DFT results

TaPb2 (No. 139) by r2SCAN → bulk elastic modulus 74 GPa
CsHgBr3 (No. 221) by r²SCAN+rVV10 → bulk elastic modulus 31 GPa